Calculated properties

| formula | case | theory | remark | IR band intensity per simulation cell (electric field along the surface normal) [km/mol] |
|---|---|---|---|---|
| α-cristobalite SiO2(101) surface with 4.9 single silanol groups per nm² | band of the bend of CH bonded to two C and Hf (the highest in wavenumber of 4 such; 2 modes per cell) at the reacting site after the step O-H* + Hf(MeCp)2Me(OMe) → O-Hf(MeCp)2Me* + MeOH, 1.6 nm² cell | GGA-PBEsol | not checked against measurements; the product may have lower forms | 4.1 |